* TiVN2 (space group R-3m): r²SCAN shear modulus 192 GPa, Young's modulus 467 GPa
* CsZr3F13(0001) (space group R-3m): r2SCAN+rVV10 surface energy 0.2 J/m²
* MnGeO4 (space group I41md), transition: Néel: HSE06 fit to orders Curie-Weiss temperature by the fit to orders in HSE06 -66 K
* ZnAl2GeSe6 (space group Cc): r2SCAN+rVV10 energy of formation -0.7 eV per atom